With r2SCAN+rVV10 + harmonic transition-state theory on rescaled rev-vdW-DF2 geometries and vibrations, we obtain for inward diffusion of F at the Si-terminated ZrSi2(021) surface (axes c < a < b, the most weakly bound atom of an adsorbed layer of 9.8 F atoms/nm² (6 per cell), with the others left on the surface, from its most stable site on the surface to that up to 2.58 Å deep) (remark: not checked against measurements; a whole plane shifted sideways, so it may depend on the slab's size; the saddle leads to a state with another adatom moved) a base-10 logarithm of the rate constant in s⁻¹ at 200 °C of -32.8, a base-10 logarithm of the rate constant in s⁻¹ at 300 °C of -24.9 and a base-10 logarithm of the rate constant in s⁻¹ at 400 °C of -19.4.
With RPBE ΔSCF on r2SCAN+rVV10 geometries, we obtain for a C atom (bonded to 3 H and C; one of 4 alike) of intact adsorbed Hf(NEtMe)4 on adsorbate-free cubic-phase TaN(100) with structural distortion (adsorbate coverage of 0.65 per nm²) (remark: its lab check passed, but had no case like this; the thin slab distorts; the surface is metastable, as it has a lower form; the slab is probably too thin, so it may be 0.4 eV off; the hole is probably overscreened in this small cell; a charge-transfer final state, so the main line may lie higher) a C 1s core-level binding energy relative to E_F (calibrated against one experimental peak) of 286.34 eV.
Calculations on a free-standing (001) film of 4 cation layers cut from tetragonal (P42/nmc) ZrO2 (indexed on a 3.6 × 3.6 × 5.2 Å cell, with 2 H2O taken up on each face per 26 Å² cell) with r2SCAN+rVV10 (remark: not checked against measurements; it may have no barrier to the lower form; sensitive to the arrangement of H; only metastable; the k-mesh can miss a band edge) yield a depth of the bulk conduction band minimum below the mean vacuum level of the two faces of 0.79 eV.
With harmonic transition-state theory on r2SCAN+rVV10//rev-vdW-DF2, we obtain for the reaction Ru(chd)(CO)2* → Ru(chd)(CO)* + CO* on Ru(0001) (chd: 1,3-cyclohexadiene) (remark: the same calculation in rev-vdW-DF2 missed its lab check on barriers; an adsorbate's ring lies on the surface, and has nearly left its metal) a log₁₀(k_−1/s⁻¹), reverse step, per site with θ = 1 for each reacting adsorbate, T = 300 °C of 6.7.
With PBEsol on HSE06 geometries, we obtain for a zinc substitutional on gallium next to a calcium substitutional on gallium in alpha-gallium mononitride (charge -1, spin 1/2, about Cs symmetry, nucleus: Ga with 4 N at 1.94 to 1.95 Å, 3.35 Å from the atom with the most spin) (remark: the isotropic part lacks core polarization) an isotropic hf interaction constant a of ⁶⁹Ga of -10.6 MHz and an axial hyperfine coupling constant b of ⁶⁹Ga (with A∥ = a + 2b) of 0.45 MHz.
Calculations on MoCl4* → MoCl3* + Cl* on Mo(321) precovered with 12.6 NH/nm² (cell cross-section 1.11 nm^2) with optB88-vdW//rev-vdW-DF2 (remark: the same calculation in rev-vdW-DF2 missed its lab check on clean surfaces' barriers; it may split as it lands) yield an energy barrier for the surface reaction from the adsorbed initial state of 0.97 eV.
With r2SCAN+rVV10, we obtain for initially bare rutile GeO2(110), after replacing 2.8 O per nm² by S (1.07 nm^2 surface supercell) (remark: from a provisional projection; sensitive to the slab's thickness) a mean S-Ge ICOHP for added sulfur bonded to 2 Ge of -6.44 eV and an ICOBI_avg (S–Ge) for added S with 2 S–Ge bonds of 0.85.
Calculations on interstitial N in the subsurface of Co/Si-terminated CoSi(100) (N coverage 10.3 atoms/nm² (8 per cell), most weakly bound atom at its most stable site 2.15–4.3 Å below the surface, the rest staying adsorbed) with r2SCAN+rVV10 on rescaled rev-vdW-DF2 geometries (remark: the same calculation in rev-vdW-DF2 missed its lab check on pure metals; the slab may have a lower magnetic state; a whole plane shifted sideways, so it may depend on the slab's size; metastable, as a structure with a displaced host atom lies over 1 eV lower; reference state: metastable, as a structure with another adatom moved lies over 1 eV lower) yield an E − E(N on surface) of 2.11 eV.
Calculations on As on Si's site next to Mg on Si's site in α-quartz SiO2 [P3221] (in its lowest form at each charge) with HSEsol (remark: not checked against measurements) yield a relaxation volume in charge state 0 of 21.3 Å3.
Calculations on the reaction Si-C + HCl → Si-Cl + H-C of one molecule with one Si-C bond in hydrogenated amorphous silicon carbide (SiC:H) with 42% H (modelled as Si40C44H60) (at one 1.9 Å bond picked for a low transition state, with the attacked Si bonded to 4 C, and the leaving C to 4 Si at angles of 84°, 104° and 136° to the bond) with r2SCAN+rVV10 (remark: not checked against measurements; the glass is a bond-switching model) yield a pre-reactive complex energy relative to the separated reactants (free molecule and empty glass) of -0.20 eV.
With HSE06+D3(BJ)//r2SCAN+rVV10, we obtain for an isolated Au atom adsorbed on the basal plane of single-layer 1T-SnS2 (remark: the same calculation in r2SCAN+rVV10 missed its lab check on metal adatoms; may depend on the cell and k-mesh) an energy change on adsorbing an isolated atom on the surface (negative if bound) of -1.601 eV.
With HSE, we obtain for a fluorine substitutional on oxygen next to a fluorine substitutional on oxygen in sinoite (disilicon dinitride oxide) (minimum-energy configuration at every charge state) (remark: not checked against measurements) a ΔE^f (q = 0, hydrostatic, ΔV/V_0 = -1.5%) of -59 meV, a ΔE^f (q = 0, hydrostatic, ΔV/V_0 = +1.5%) of 64 meV, a formation energy at -2% (001) biaxial strain relative to the unstrained crystal, q = 0 of -305 meV, a formation energy at +2% (001) biaxial strain relative to the unstrained crystal, q = 0 of 262 meV, a change in defect formation energy at -1% strain under uniaxial stress along [100], charge state 0 of -143 meV and a change in defect formation energy at +1% strain under uniaxial stress along [100], charge state 0 of 130 meV.
With r2SCAN on HSE06 geometries, we obtain for the oxygen self-interstitial next to a tungsten substitutional on hafnium in monoclinic hafnium dioxide (charge +1, spin 1/2, about C1 symmetry, nucleus: O with 3 Hf at 2.03 to 2.17 Å, 2.58 Å from the atom with the most spin) (remark: this charge is never the stable one) a Voronoi spin population of the atom of 0.031 electrons.
With r2SCAN-D4/SMD//B3LYP-D4, we obtain for the aqueous cleavage of the Si-C bond of Si(OH)F2-CH2SiH3 (a cluster model of SiC or SiCO) by water (helped by NH3) (3 further explicit waters, etchant at 1 mol/L, associative path) (remark: this method missed its lab check) a Gibbs energy of activation at 25 °C taken as the largest increase from the reactants or any preceding minimum of 127.2 kJ mol⁻¹ and a base-10 logarithm of the per-bond Eyring rate in s⁻¹ at 25 °C and an etchant concentration of 1 mol L⁻¹ of -9.5.
Calculations on a Ga atom (bonded to 4 O at 1.82 to 1.86 Å) (the highest in coupling of 3 such) in In-Ga-Zn oxide (amorphous, 1:4:1 metal atomic ratio) (quenched sample no. 3, free of defects) with LAK on r2SCAN geometries (remark: such values missed their lab check; a learned potential made the glass) yield a C_Q(⁷¹Ga) of 21.1 MHz.
With HSE06 on r2SCAN geometries, we obtain for an O atom (bonded to 1 In and 2 Ga; 2.94 Å from the defect) at interstitial H (charge -1; as H on metal; nearest metals In at 1.8 Å, In at 2.3 Å, Ga at 2.4 Å, Ga at 2.7 Å and Ga at 3.1 Å) in In-Ga-Zn oxide (amorphous, 1:3:2 metal atomic ratio) (remark: such values missed their lab check; a learned potential made the glass; usually not the lowest form at this charge; includes a lasting rearrangement of the glass) a ¹⁷O C_Q of 5.72 MHz.
Calculations on the aqueous cleavage of the Si-Si bond of Si(SiH3)2F-SiH3 (a cluster model of silicon) by acid hydrolysis with H3O⁺ (3 further explicit waters, etchant at 1 mol/L, associative path) with r2SCAN-D4/SMD//B3LYP-D4 (remark: this method missed its lab check; probably too high, as the hydronium must stay beside the bond) yield a Gibbs energy of activation at 25 °C taken as the largest increase from the reactants or any preceding minimum of 161.7 kJ mol⁻¹ and a base-10 logarithm of the per-bond Eyring rate in s⁻¹ at 25 °C and an etchant concentration of 1 mol L⁻¹ of -15.5.
Calculations on the metathesis reaction GeCl2(CH3)2 + Al(CH3)3 → GeCl(CH3)3 + Al(CH3)2Cl in the gas phase with transition-state theory with Eckart tunneling on PBE0-D3(BJ)//ωB97X-D3(BJ) (remark: not checked against measurements) yield a log₁₀ of the second-order rate constant (cm³ molecule⁻¹ s⁻¹) in the infinite-pressure limit at 100 °C of -23.9, a log₁₀ of the second-order rate constant (cm³ molecule⁻¹ s⁻¹) in the infinite-pressure limit at 200 °C of -22.1, a log₁₀ of the second-order rate constant (cm³ molecule⁻¹ s⁻¹) in the infinite-pressure limit at 300 °C of -20.9 and a log₁₀ of the second-order rate constant (cm³ molecule⁻¹ s⁻¹) in the infinite-pressure limit at 400 °C of -20.1.
Calculations on an O atom (bonded to 2 Ga and 1 Zn; 2.95 Å from the defect) at an O vacancy holding one H (charge -1; as H on metal; the missing O was bonded to 3 Ga; nearest metals Ga at 1.6 Å, Ga at 1.7 Å, Ga at 2.2 Å, Zn at 3.3 Å and Ga at 3.5 Å) in a-GaZnO (Ga:Zn = 2:1) with LAK on r2SCAN geometries (remark: such values missed their lab check; a learned potential made the glass; metals trap two of the electrons; the sign means little, as η is near 1) yield a ¹⁷O C_Q of -5.27 MHz.
With LAK on r2SCAN geometries, we obtain for a Ga atom (bonded to 4 O at 1.82 to 1.88 Å) (the lower in coupling of 2 such) in amorphous Ga2O3 (defect-free, quenched sample 6) (remark: such values missed their lab check; a learned potential made the glass; the sign means little, as η is near 1) a C_Q(⁷¹Ga) of -11.4 MHz.
With r²SCAN, we obtain for an In atom (bonded to 5 O; 2.54 Å from the defect) at interstitial H (charge +1; as a hydroxyl; nearest metals Ga at 2.3 Å, In at 2.5 Å, Ga at 2.8 Å, In at 2.9 Å and Zn at 3.0 Å) in In-Ga-Zn oxide (amorphous, 5:1:3 metal atomic ratio) (remark: not checked against measurements; a learned potential made the glass; includes a lasting rearrangement of the glass; without the cell's charged background, about 0.2 eV higher per unit of positive charge; with the core hole its sign may differ) an initial-state In 1s core-level binding energy shift relative to the In average in the defect-free film of -0.01 eV and an initial-state contribution to the In 1s binding energy shift, referenced to the same atom with no defect present of 0.23 eV.
With PBEsol on r2SCAN+rVV10 geometries, we obtain for rutile TiO2 ((101) film clamped to the lattice of SnO2, space group P1, the ideal rutile cell's axes) (remark: not checked against measurements) a mean Z*_aa(Ti) of 5.34 e, an average Born dynamical charge of Ti along b of 5.36 e, an average c-axis Born charge of titanium of 7.38 e, a mean Z*_aa(O) of -2.67 e, an average Born dynamical charge of O along b of -2.68 e and an average c-axis Born charge of oxygen of -3.69 e.
Calculations on a potassium substitutional on aluminum in InAlP2 [P-4m2] with HSE (remark: a further charge may be stable) yield a highest stable charge state of 1 e and a lowest stable net charge of -2 e.
Calculations on CH3NC(CH3)NCH2* dissociation to CH3NC(CH3)NCH* + H* on the RuAl(110) surface exposing both Al and Ru with r2SCAN+rVV10//rev-vdW-DF2 (remark: the same calculation in rev-vdW-DF2 missed its lab check; the slab's lower magnetic state isn't used) yield an energy barrier for the surface reaction from the adsorbed initial state of 0.06 eV and an E_TS relative to the gas-phase reactant of -3.46 eV.
Calculations on an Mn atom dissolved interstitially in amorphous Al2O3 (charge +2 e, most stable site in each amorphous cell, cell-averaged) with r²SCAN (remark: a learned potential made the glass) yield a Bader partial charge of manganese of 1.49 e and a total magnetic moment of 5 Bohr magnetons.
Calculations on thermal ALD, film: NiSi, starting surface: NiSi(111), mixed Ni/Si termination, pulse sequence: Ni(PF3)4, SiH4, H2 (doses: 10 Pa for 2 s then 100 Pa for 10 s then 100 Pa for 10 s, with 5 s purges) with a mean-field microkinetic model on RPBE//rev-vdW-DF2 (worse than guessing on published processes) (remark: this model missed its lab check; no growth of NiSi; that may be false, as this functional puts deposition too far uphill) yield a net growth per cycle of nickel at a deposition temperature of 300 °C of 0.00 atoms/nm² and a net growth per cycle of silicon at a deposition temperature of 300 °C of 0.044 atoms/nm².
Calculations on ZrO2 with the monoclinic P21/c structure and 6.25% cationic substitution by Sn (in-plane lattice fixed to the polar phase's (111) plane at -2% biaxial strain, most stable orientation of this phase, one Zr30Sn2O64 special quasirandom structure) with r²SCAN (remark: not checked against measurements; the monoclinic phase is strongly distorted) yield a computed energy gap (counting any defect levels) of 4.5 eV.
Calculations on dissolved Mg in Ni3Si [Pm-3m] (rich limits set by the pure elements or spontaneous vacancies, ignoring other compounds) with PBEsol on r2SCAN geometries (remark: the same calculation in r2SCAN missed its lab check; this route is in doubt) yield an activation energy for Ni-vacancy-mediated diffusion at equilibrium under Ni-rich conditions, referenced to the most stable site of 3.81 eV and an equilibrium activation energy Q for diffusion via Ni vacancies in the Si-rich limit, measured from its lowest-energy site of 1.97 eV.
With r2SCAN on r2SCAN+rVV10 geometries, we obtain for a Ti atom (bonded to 4 N, and to F of the surface) of intact adsorbed Ti(NMe2)4 on F-terminated Si(100)-(2×1) (one F per dimer atom) (adsorbate coverage of 0.85 per nm²) (remark: partly dissociated, with a bond stretched by over 18%; at best metastable, as a reacted form is lower) a ground-state q_Bader(Ti) of 2.03 e, a Q_Bader of Ti (final state, incl. core-hole charge) of 1.76 e and an increase in the adsorbate's Bader electron population with the core hole (an overestimate of the charge transfer) of 0.18.
With optB88-vdW on rev-vdW-DF2 geometries, we obtain for an ordered monolayer of the carboxylic acid C13H10O2 (R-COOH → RCOO* + ½ H2, R = biphenyl-4-yl) on Pt(111) (clean surface) (1-molecule cell, 3.75 molecules/nm²) (remark: not checked against measurements; noisy by about 0.05 eV) a work function of the surface without the monolayer of 6.00 eV.
With PBEsol on HSE06 geometries, we obtain for a tungsten substitutional on titanium in antiferrodistortive strontium titanium oxide (charge +1, spin 1/2, about C1 symmetry, nucleus: Ti with 6 O at 1.88 to 2.02 Å, 3.92 Å from the atom with the most spin) (remark: hardly checked against measurements for such a metal; some of the distortion may be the host's own; the orbital term is left out, and may be large) a dipolar hyperfine constant T for ⁴⁷Ti (A∥ = a_iso + 2T) of 1.53 MHz.
Calculations on the saddle point for F migration into the Cu(100) surface (fluorine at 1.7 atoms/nm², between the lowest-energy surface site and the lowest-energy site 2.15–4.3 Å deep) with rev-vdW-DF2 (remark: the saddle leads to a state with a displaced host atom) yield a Δr_max (host atoms) of 1.06 angstrom and a host-lattice strain energy of 1.88 eV.